Simulation summary

At the rev-vdW-DF2 level, the band of the Mo-Cl stretch of Cl bonded to Mo (one mode per cell) at the reacting site after the step MoO2Cl2 → MoO2Cl* + Cl* on bare Pt(111) (1.1 nm² cell) (remark: such values missed their lab check in r2SCAN+rVV10; the product may have lower forms) shows a harmonic vibrational wavenumber ν̃ of 404 cm-1.
According to RPBE at r2SCAN's lattice, interstitial C in 3C-SiC (space group F-43m) (3C polytype, charge +2, D2d symmetry, local vibrational mode: the highest of 2, mainly a stretch of C-C) has an ω$_{harm}$ of 1706 cm-1.
At the DFT (r2SCAN) level, the nitrogen–phosphorus complex ($\mathrm{N_{P}}$–$\mathrm{P_{In}}$) in zinc-blende InP (space group F-43m, No. 216) (charge 0, C3v symmetry, local vibrational mode: the 6th highest of 7 found about its light atoms, in a phonon gap) (remark: its lab check passed, but had no case like this; further local modes may be missing) shows an ω$_{harm}$ of 219 cm-1 and a harmonic vibrational frequency with the defect's ¹⁴N replaced by ¹⁵N of 217 cm-1.
At the DFT-PBEsol level, the band of the bend of NH bonded to three Al (mixed with the Mo-O stretch of O bonded to Mo; the lower in wavenumber of 2 such; one mode per cell) at the reacting site after the step N-H* + MoO2Cl2 → N-MoO2Cl* + HCl on NH$_2$/H-terminated AlN(10-10) (one NH$_2$ on each surface Al, one H on each surface N) (0.9 nm² surface cell) (remark: the product may have lower forms) shows a harmonic vibrational wavenumber ν̃ of 970 cm-1.
At the rev-vdW-DF2 level, the band of the torsion of OH bonded to Si (one mode per cell) at the reacting site after the step O-HfI3* + H → O-HfI2* + HI (earlier: HfI4 binds at O-H and loses I as HI) on (101) surface of α-cristobalite SiO$_2$ with 4.9 Q³ silanols/nm² (1.6 nm² surface cell) (remark: such values missed their lab check in r2SCAN+rVV10; the product may have lower forms) shows a harmonic vibrational wavenumber ν̃ of 427 cm-1.
At the rev-vdW-DF2 level, the band of the bend of NH bonded to two Si (mixed with the antisymmetric Si-N stretch of NH bonded to two Si; the higher in wavenumber of 2 such; one mode per cell) at the reacting site before the step N-HfCl(NH2)2* + NH3 → N-Hf(NH2)3* + HCl (earlier: HfCl4 binds at N-H and loses Cl as HCl, then NH3 replaces the grafted group's Cl with NH2, releasing HCl (twice)) on β-Si$_3$N$_4$(0001) covered with NH$_2$ (6.0 nm⁻²) and NH (6.0 nm⁻²) (1.5 nm² surface cell) (remark: such values missed their lab check in r2SCAN+rVV10) shows a harmonic vibrational wavenumber ν̃ of 1132 cm-1.
At the rev-vdW-DF2 level, the band of the Mo-O stretch of O bonded to two Ga and Mo (mixed with the Ga-O stretch of O bonded to two Ga and Mo; skeletal bend at Ga bonded to five O; one mode per cell) at the reacting site after the step MoO2Cl2 → MoO2Cl* + Cl* on Ga$_2$O$_3$(010) (β phase, clean surface) (1.4 nm² surface cell) (remark: such values missed their lab check in r2SCAN+rVV10; other bonds also changed, which the equation doesn't show; the product may have lower forms) shows a harmonic vibrational wavenumber ν̃ of 641 cm-1.
According to r2SCAN+rVV10, the band of the rock of CH3 bonded to In (the higher in wavenumber of 2 such; one mode per cell) at the reacting site after the step InMe3 → InMe2* + Me* on pristine Ru(0001) slab (1.0 nm² surface cell) (remark: such values missed their lab check in r2SCAN+rVV10; the product may have lower forms) has a harmonic vibrational wavenumber ν̃ of 713 cm-1 and a harmonic vibrational frequency upon H-to-D isotopic substitution of 539 cm-1.
According to rev-vdW-DF2, the band of the symmetric C-H stretch of CH3 bonded to N (3 modes per cell) at the reacting site after the step N-H* + Hf(NEtMe)4 → N-Hf(NEtMe)3* + HNEtMe on 2×1-reconstructed (100) face of silicon with each row consisting of identically oriented NH$_2$–Si–Si–H dimers (1.2 nm² surface cell) (remark: the product may have lower forms) has an intensity-weighted mean harmonic frequency of 2844 cm-1.
According to DFT-PBEsol, the band of the antisymmetric deformation of SiH3 bonded to Si (2 modes per cell) at the reacting site after the step Si2H6(g) → Si2H5* + H* (at the two atoms of one dimer (bare Si and bare Si)) on 2×1 reconstruction of clean Si$_{0.5}$Ge$_{0.5}$(001) (2.5 nm² surface cell) (remark: the product may have lower forms) has an intensity-weighted mean harmonic frequency of 875 cm-1.
At the DFT (r2SCAN) level, the carbon–carbon complex ($\mathrm{C_{As}}$–$\mathrm{C_{As}}$) in cubic BAs (charge 0, Cs symmetry, local vibrational mode: the 12th highest of 12 found about its light atoms, in a phonon gap) (remark: its lab check passed, but had no case like this; the structure may be metastable in r2SCAN; a nearby empty level may soften the modes too much; further local modes may be missing) shows an ω$_{harm}$ of 370 cm-1, a harmonic LVM frequency ω of the doubly ¹³C-labeled defect (both ¹²C replaced) of 366 cm-1 and a harmonic frequency with ¹⁰B replacing one ¹¹B atom 1.59 Å from the defect's C of 377 cm-1.
According to hybrid DFT (HSE06), the oxygen–titanium complex ($\mathrm{O_{S}}$–$\mathrm{Ti_{Mo}}$) in 2H-MoS$_2$ (2H polytype, at the measured lattice, charge -1, Cs symmetry, local vibrational mode: the 3rd highest of 3, mostly of atoms other than the defect's O, in a phonon gap) (remark: its lab check passed, but had no case like this) has an ω$_{harm}$ of 270 cm-1.
At the rev-vdW-DF2 level, the band of the up-and-down vibration of H bonded to three Mo (mixed with the in-plane vibration of H bonded to three Mo; 2 modes per cell) at the reacting site after the step H2 → H* + H* (H2 dissociates at a bond to H) on Mo(110) bearing 0.5 ML O at threefold hollow sites in a (2×1) arrangement (1.1 nm² surface cell) (remark: such values missed their lab check in r2SCAN+rVV10; the product may have lower forms) shows an intensity-weighted mean harmonic frequency of 1309 cm-1.
According to r2SCAN+rVV10, the band of the skeletal bend at Mo bonded to five F and two O (mixed with the skeletal bend at Hf bonded to F and six O; the higher in wavenumber of 2 such; one mode per cell) at the reacting site after the step O-H* + MoF6 → O-MoF5* + HF on hydroxylated (-111) surface of monoclinic HfO$_2$ with 2.3 terminal OH/nm² and 2.3 bridging OH/nm² (1.3 nm² surface cell) (remark: such values missed their lab check in r2SCAN+rVV10; other bonds also changed, which the equation doesn't show; the product may have lower forms; less sure, as it couples to atoms that were held) has a harmonic vibrational wavenumber ν̃ of 370 cm-1 and a harmonic vibrational frequency upon H-to-D isotopic substitution of 371 cm-1.
According to PBEsol at r2SCAN's lattice, O on Sb's site in zinc-blende GaSb (space group F-43m) (charge +1, C3v symmetry, local vibrational mode: the highest of 3, 2-fold degenerate) has an ω$_{harm}$ (64-site cell, 1 k-point) of 357 cm-1.
At the RPBE at r2SCAN's lattice level, N on O's site next to a vacancy of O in Cu2O (space group Pn-3m) (charge 0, Cs but nearly C2v symmetry, local vibrational mode: the highest of 3) (remark: its lab check passed, but had no case like this) shows an ω$_{harm}$ of 728 cm-1.
According to r2SCAN+rVV10, the band of the antisymmetric N-C stretch of CH3 bonded to N (mixed with the rock of CH3 bonded to N; the lower in wavenumber of 2 such; one mode per cell) at the reacting site after the step SiMe3(NMe2) → SiMe3* + NMe2* on pristine Rh(111) slab (1.0 nm² surface cell) (remark: such values missed their lab check in r2SCAN+rVV10; the product may have lower forms) has a harmonic vibrational wavenumber ν̃ of 1020 cm-1 and a harmonic vibrational frequency upon H-to-D isotopic substitution of 798 cm-1.
At the rev-vdW-DF2 level, the band of the O-H stretch of weakly hydrogen-bonded OH bonded to two Zn (one mode per cell) at the reacting site after the step O-H* + TiCl4 → O-TiCl3* + HCl on a-InGaZnO$_4$ terminated by OH at an areal density of 6.9 nm⁻² (1.2 nm² surface cell) (remark: such values missed their lab check in r2SCAN+rVV10; one small patch, and a learned potential made the glass; the product may have lower forms) shows a harmonic vibrational wavenumber ν̃ of 3634 cm-1.
At the rev-vdW-DF2 level, the band of the wag of CH2 bonded to two C (2 modes per cell) at the reacting site after the step Ru(EtCp)2 → C14H17Ru* + H* (Ru(EtCp)2 dissociates at a C-H bond of an ethyl's CH3) on Ir(111)-(2×2)-O (fcc hollow, 1/4 ML) (1.0 nm² surface cell) (remark: such values missed their lab check in r2SCAN+rVV10; the product may have lower forms) shows an intensity-weighted mean harmonic frequency of 1274 cm-1.
According to RPBE at r2SCAN's lattice, C on As's site next to a vacancy of As in zinc-blende AlAs (space group F-43m) (charge 0, Cs symmetry, local vibrational mode: the 3rd highest of 11 found about its light atoms, mainly a stretch of Al-C) (remark: the defect has a further local mode, which wasn't calculated) has an ω$_{harm}$ (64-site cell, 1 k-point) of 571 cm-1.
According to DFT-PBEsol, the band of the rock of CH3 bonded to Si (the 3rd highest in wavenumber of 3 such; one mode per cell) at the reacting site after the step O-H* + SiMe3(NMe2) → O-SiMe3* + HNMe2 on TiN(111), with a full layer of O in the places of the next N, and H on one O in three (0.9 nm² cell) (remark: such values missed their lab check in r2SCAN+rVV10; an idealized termination; the product may have lower forms) has a harmonic vibrational wavenumber ν̃ of 660 cm-1.
At the RPBE at r2SCAN's lattice level, Al on La's site next to Hf on La's site in hexagonal La2O3 (space group P-3m1) (charge -1, C1 symmetry, local vibrational mode: the 2nd highest of 4 found about its light atoms) (remark: its lab check passed, but had no case like this) shows an ω$_{harm}$ of 667 cm-1.
At the DFT-PBEsol level, the nitrogen–tantalum complex ($\mathrm{N_{S}}$–$\mathrm{Ta_{W}}$) in 2H-WS$_2$ (2H polytype, at the measured lattice, charge -1, Cs symmetry, local vibrational mode: the 2nd highest of 4, mainly a stretch of Ta-N) shows an ω$_{harm}$ of 597 cm-1.
According to PBEsol at r2SCAN's lattice, C on Al's site next to Ga on Al's site in alpha-Al2O3 (space group R-3c) (charge +3, C1 symmetry, local vibrational mode: the 3rd highest of 3, mostly of atoms other than the defect's C) (remark: its lab check passed, but had no case like this) has an ω$_{harm}$ of 1038 cm-1.